{"formula": "α-quartz SiO2(0001) with a geminal silanol density of 9.7 nm⁻²", "case": "band of the torsion of OH bonded to Si (one mode per cell) at the reacting site after the step O-H* + SiMe3(NMe2) → O-SiMe3* + HNMe2, 1.4 nm² per periodic cell", "xc": "PBEsol", "remark": "not checked against measurements; the product may have lower forms; less sure, as it couples to atoms that were held; rough, from few k-points", "infrared intensity (per cell, summed over both in-plane directions) [km/mol]": 43}